First-principles data

GLLB-SC run on As₂Ga₃P (P3m1) finished: orientationally averaged effective hole mass (harmonic average) = 0.154 m₀